Task: estimate the DD-PBE0 on HSE06 geometries result for a vanadium-on-Si substitution in Si2N2O [Cmc2_1, orthorhombic] (charge -2, spin 3/2, about C1 symmetry, nucleus: Si with 1 O at 1.65 Å and 3 N at 1.65 to 1.76 Å, 2.99 Å from the atom with the most spin).
Answer: Voronoi spin population of the atom 0.018 electrons

Task: estimate the PBEsol on HSE06 geometries result for the Sb–vacancy pair (E center) (V_Ge–Sb_Ge) in diamond-cubic Ge [Fd-3m, cubic] (at the measured lattice, charge -2, spin 1/2, about Cs symmetry, nucleus: Ge with 4 Ge at 2.45 to 2.49 Å, 4.3 Å from the atom with the most spin, mean of 2 alike) (remark: probably depends on the cell's size).
Answer: Voronoi spin population of the atom 0.028 electrons